Computed values

| compound | symmetry | system | method | calculated bandgap [eV] |
|---|---|---|---|---|
| NbTaSnO6 | #8 | (010) slab, 7.7 Å thick layer | HSEsol | 3.76 |